* P-31m Ta2N(10-10) on Pm-3m K3OI(110): r2SCAN+rVV10 d_min (film–substrate) 1.83 Å, interface dipole Δ 4.54 eV
* Pca21 HfO2(100) on R-3 SbI3(10-11): r2SCAN+rVV10 work per unit area to separate the interface into two free surfaces 0.48 J/m2, d_min (film–substrate) 2.01 Å, interface dipole Δ -0.21 eV
* AlSb/InP₀.₇₅Sb₀.₂₅ interface (substrate: InAs(001)): HSE06 with spin–orbit coupling conduction band offset (InP₀.₇₅Sb₀.₂₅ relative to AlSb) -0.963 eV, valence band offset (AlSb relative to InP₀.₇₅Sb₀.₂₅) 0.194 eV, calculated E_g(AlSb) 1.419 eV, calculated E_g(InP₀.₇₅Sb₀.₂₅) 0.650 eV
* Co(0001) on YTaO₄(1̄11): r2SCAN+rVV10 equilibrium interface separation d_eq 1.66 Å
* NiAs(101̄1) [P6₃/mmc] on top of TlErS₂(0001) [R3̄m]: r2SCAN+rVV10 with HSE06 band edges (remark: this method failed a lab check: a barrier's change between two metals on one substrate; 4f levels left out) Schottky barrier height for electrons 1.49 eV, Schottky barrier height for holes 0.32 eV
* Sc₅Si₃/Si(111) metal-semiconductor junction, with Se segregated at the interface: r2SCAN with HSE06 band edges (remark: this method failed its lab check) Schottky barrier height for electrons 0.19 eV, Schottky barrier height for holes 0.93 eV
* Pt(001) on zinc blende-structured SiC(110): r2SCAN+rVV10 equilibrium interface separation d_eq 1.77 Å
* Fmmm Rb2P3(001) on F-43m InSb(100): r2SCAN+rVV10 work per unit area to separate the interface into two free surfaces 0.55 J/m2, d_min (film–substrate) 2.61 Å, interface dipole Δ -3.34 eV
* ZnO(101̄0) [P6₃mc] on top of TaON(100) [P2₁/c]: r2SCAN+rVV10 with HSE06 band edges valence band offset (ZnO relative to TaON) 0.47 eV, conduction band offset (ZnO relative to TaON) -0.09 eV
* VN(100) [Fm3̄m]/ZrO₂(110) [Fm3̄m] junction: r2SCAN+rVV10 d_min (film–substrate) 1.86 Å, interface dipole Δ 0.98 eV
* NbC/GaN(0001) metal-semiconductor junction: r²SCAN interfacial energy -0.12 J/m2
* F-43m TiPtGe(100) on P63/mmc YCuO2(11-22): r2SCAN+rVV10 with HSE06 band edges valence band offset (TiPtGe relative to YCuO₂) 2.02 eV, conduction band offset (TiPtGe relative to YCuO₂) -0.40 eV